DFT results

F as an interstitial at the interface of NiSi(010) on Si(001), 0.84×10¹⁴ per cm²
functional: r2SCAN
remark: another sort of site lies lower; an idealized interface; this method failed its lab check
interfacial segregation energy (Si bulk reference): -1.26 eV
interface segregation energy with respect to a bulk-like site in NiSi: -2.85 eV
ΔφBn, doped minus clean interface: -0.06 eV

cubic IrLa3Br3 in I4132
functional: r2SCAN+rVV10
calculated electronic band gap: 0.2 eV

tetragonal AlPtAu2 in P4mm
functional: r2SCAN
Vzz(Pt): 7.09 ×10²¹ V/m²
Pt quadrupolar asymmetry parameter ηQ: 0.00
absolute value of the nuclear quadrupole coupling constant of aluminum: 0.234 MHz

rhombohedral silicon oxide phosphate in R-3, substitutional Nb on the Si site, Wyck. 6c, x/a = 0, y/b = 0, z/c = 0.18
functional: r2SCAN with HSE06 band edges
(2−/3−) defect level above the top of the valence band: 6.43 eV
(2−/3−) defect level below the bottom of the conduction band: 1.42 eV